Formula; Symmetry; Case; Functional; Remark; Result
AuAl; P21/m; interstitial Au, cell with β = 92°; r2SCAN + defect scattering theory; not checked against measurements; "direction-averaged residual resistivity per atomic percent in the dilute limit 11.2 μΩ cm per at.%; a-axis residual resistivity per atomic percent in the dilute limit 14.6 μΩ cm per at.%; residual resistivity increase per at.% of defects along [010], dilute limit 11.6 μΩ cm per at.%; dilute-limit defect resistivity per at.% for current along c 7.32 μΩ cm per at.%"
TiSi2; Fddd; Ti vacancy, with a the shortest axis and c the longest; RPBE + defect scattering theory; not checked against measurements; direction-averaged residual resistivity per atomic percent in the dilute limit 33.1 μΩ cm per at.%
titanium trialuminide; I4/mmm; chlorine at the aluminum position, the 4d Al site, D022 structure; LAK + defect scattering theory; not checked against measurements; direction-averaged residual resistivity per atomic percent in the dilute limit 14.3 μΩ cm per at.%
NiSi; Pnma; Al on Si's site; r2SCAN + defect scattering theory; not checked against measurements; "direction-averaged residual resistivity per atomic percent in the dilute limit 1.74 μΩ cm per at.%; a-axis residual resistivity per atomic percent in the dilute limit 1.32 μΩ cm per at.%; residual resistivity increase per at.% of defects along [010], dilute limit 2.07 μΩ cm per at.%; dilute-limit defect resistivity per at.% for current along c 1.83 μΩ cm per at.%"
CuAl; C2/m, no. 12; Si_{Cu} defect, Cu site, Wyckoff position 4i, nearest neighbor Al at 2.38 Å, β = 125°; r2SCAN + defect scattering theory; not checked against measurements; "direction-averaged residual resistivity per atomic percent in the dilute limit 7.36 μΩ cm per at.%; a-axis residual resistivity per atomic percent in the dilute limit 9.78 μΩ cm per at.%; residual resistivity increase per at.% of defects along [010], dilute limit 5.92 μΩ cm per at.%; dilute-limit defect resistivity per at.% for current along c 6.36 μΩ cm per at.%"
PdSi; Pnma, no. 62; off-center N_Si; RPBE + defect scattering theory; not checked against measurements; direction-averaged residual resistivity per atomic percent in the dilute limit 34.8 μΩ cm per at.%
Ir; Fm-3m, no. 225; off-center O_Ir; PBEsol + defect scattering theory; -; residual resistivity per atomic percent in the dilute limit 5.10 μΩ cm per at.%
Al; Fm-3m; off-center S on Al's site; r2SCAN + defect scattering theory; -; residual resistivity per atomic percent in the dilute limit 4.65 μΩ cm per at.%
Al2Ti; Cmmm, no. 65; Ti_{i} defect, in the setting with a < b; RPBE + defect scattering theory; not checked against measurements; direction-averaged residual resistivity per atomic percent in the dilute limit 49.3 μΩ cm per at.%
ZrAl; Cmcm, no. 63; O_{i} defect; r2SCAN + defect scattering theory; not checked against measurements; "direction-averaged residual resistivity per atomic percent in the dilute limit 18.6 μΩ cm per at.%; a-axis residual resistivity per atomic percent in the dilute limit 9.00 μΩ cm per at.%; residual resistivity increase per at.% of defects along [010], dilute limit 26.0 μΩ cm per at.%; dilute-limit defect resistivity per at.% for current along c 20.9 μΩ cm per at.%"
NiAl; Pm-3m; interstitial Ni; LAK + defect scattering theory; "not checked against measurements; a host atom left its site as it relaxed"; residual resistivity per atomic percent in the dilute limit 10.8 μΩ cm per at.%
Al3Sc; Pm-3m, no. 221; Mo_{Al} defect; LAK + defect scattering theory; not checked against measurements; residual resistivity per atomic percent in the dilute limit 27.1 μΩ cm per at.%